cubic C [Fd-3m], (111) slab, 10.3-Å-thick slab passivated with hydrogen; DFT (r2SCAN); E_vac − E_VBM: 3.60 eV